According to HSEsol, Pd2P (Cmc21) has a volume of 14.0 Å3/atom. According to SevenNet-l3i5 (machine-learned potential), Ga4BaO7 (#31) has a volume of 15.1 Å3/atom. According to DFT (PBEsol), Sc4MgZnGa2 (P4/mmm) has a volume of 18.8 Å3/atom. According to SevenNet-0 (machine-learned potential), Zn4Pd4La3 (#71) has a volume of 20.8 Å3/atom.